Simulation summary

Compound	Space group	Theory	Result
Li4CdAl3	P-4m2	r2SCAN	states at the Fermi level 0.18 per eV per atom
PrAgPb	P63mc	r2SCAN	elastic constant (C11) 122 GPa; elastic constant (C12) 58.8 GPa; elastic constant (C13) 37.3 GPa; elastic constant (C33) 94.1 GPa; elastic constant (C44) 44.2 GPa
Sc4GaSnN	Cmcm	r2SCAN	permittivity at 633 nm (ε1) 1.0; permittivity at 633 nm (ε2) 15
Rb2Cu2Si8O19	P21/m	r2SCAN+U	mean spins with what they induce (Cu) 1 μB